Calculated properties

ordered Hf1.5Zr0.5Ge (Fmm2) by r2SCAN => number of electrons in occupied 4p states per Ge atom 3.0, centre of gravity of the occupied Ge 4p states with respect to the Fermi energy -3.23 eV
CoMg5O6 (C2/m) by r2SCAN+U => number of electrons in occupied 3d states per Co atom 7.2, centre of gravity of the occupied Co 3d states with respect to the top of the valence band -2.46 eV, number of electrons in occupied 2p states per O atom 5.5, centre of gravity of the occupied O 2p states with respect to the top of the valence band -2.78 eV
Ag2C2O5 (P1) by r2SCAN => number of electrons in occupied 4d states per Ag atom 9.9, centre of gravity of the occupied Ag 4d states with respect to the top of the valence band -1.61 eV, number of electrons in occupied 2p states per C atom 1.3, centre of gravity of the occupied C 2p states with respect to the top of the valence band -6.89 eV, number of electrons in occupied 2p states per O atom 4.5, centre of gravity of the occupied O 2p states with respect to the top of the valence band -4.39 eV
C24H20Cl2CuN4O4 (P-1) by r2SCAN+rVV10 => number of electrons in occupied 2p states per N atom 2.9, centre of gravity of the occupied N 2p states with respect to the top of the valence band -6.17 eV, number of electrons in occupied 1s states per H atom 0.6, centre of gravity of the occupied H 1s states with respect to the top of the valence band -6.39 eV, number of electrons in occupied 3d states per Cu atom 9.3, centre of gravity of the occupied Cu 3d states with respect to the top of the valence band -2.26 eV
CsPa2F11 (Ibam) by r2SCAN => number of electrons in occupied 2p states per F atom 5.4, centre of gravity of the occupied F 2p states with respect to the top of the valence band -1.31 eV
BaLa3Mn4O12 (Pmm2) by r2SCAN+U => number of electrons in occupied 3d states per Mn atom 4.9, centre of gravity of the occupied Mn 3d states with respect to the Fermi energy -4.47 eV, number of electrons in occupied 2p states per O atom 5.0, centre of gravity of the occupied O 2p states with respect to the Fermi energy -3.82 eV
CaIrPdSn2 (P4/nmm) by r2SCAN => number of electrons in occupied 5d states per Ir atom 8.3, centre of gravity of the occupied Ir 5d states with respect to the Fermi energy -2.58 eV, number of electrons in occupied 4d states per Pd atom 9.4, centre of gravity of the occupied Pd 4d states with respect to the Fermi energy -3.31 eV, number of electrons in occupied 5s states per Sn atom 1.5, centre of gravity of the occupied Sn 5s states with respect to the Fermi energy -7.89 eV
Y2Sc3Ge4 (Pnma) by r2SCAN => number of electrons in occupied 4d states per Y atom 2.1, centre of gravity of the occupied Y 4d states with respect to the Fermi energy -2.27 eV, number of electrons in occupied 3d states per Sc atom 1.8, centre of gravity of the occupied Sc 3d states with respect to the Fermi energy -1.75 eV, number of electrons in occupied 4s states per Ge atom 1.4, centre of gravity of the occupied Ge 4s states with respect to the Fermi energy -8.45 eV
Ba4CaTa3O12 (Im-3m) by r2SCAN => number of electrons in occupied 5p states per Ba atom 5.9, centre of gravity of the occupied Ba 5p states with respect to the Fermi energy -14.44 eV, number of electrons in occupied 5d states per Ta atom 2.5, centre of gravity of the occupied Ta 5d states with respect to the Fermi energy -6.84 eV, number of electrons in occupied 2p states per O atom 5.1, centre of gravity of the occupied O 2p states with respect to the Fermi energy -5.75 eV
BaCa2Ga2Ge2 (Immm) by r2SCAN => number of electrons in occupied 5p states per Ba atom 5.9, centre of gravity of the occupied Ba 5p states with respect to the Fermi energy -13.37 eV, number of electrons in occupied 4s states per Ga atom 1.2, centre of gravity of the occupied Ga 4s states with respect to the Fermi energy -6.54 eV, number of electrons in occupied 4p states per Ga atom 2.6, centre of gravity of the occupied Ga 4p states with respect to the Fermi energy -2.66 eV
O5PSb (P212121) by r2SCAN => number of electrons in occupied 2p states per O atom 5.0, centre of gravity of the occupied O 2p states with respect to the top of the valence band -2.83 eV
HfPt2Sn (Cmcm) by r2SCAN => number of electrons in occupied 5p states per Sn atom 2.7, centre of gravity of the occupied Sn 5p states with respect to the Fermi energy -3.84 eV